Simulation summary

HSE06 on r²SCAN geometries run on Zn₂SnO₄ (P₄₁₂₂) with 12.5% Ti substitution for Zn (3.1×10²¹ cm⁻³), r2SCAN cell dimensions of the dopant-free crystal, periodic neutral dopants on 6-coordinate sites with O ligands, spin-orbit effects excluded (remark: not checked against measurements; one dopant per cell can't show mixed charge states) finished: number of free electrons per dopant = 1
TASK on r²SCAN geometries run on cubic SrTiO₃ (Pm-3m) doped with F on 2.08% of the O sites (1.0×10²¹ cm⁻³), periodically repeated neutral dopants, lattice constants fixed at the undoped r2SCAN values, no SOC (remark: not checked against measurements; forms that distort the whole host were lower) finished: number of free electrons per dopant = 1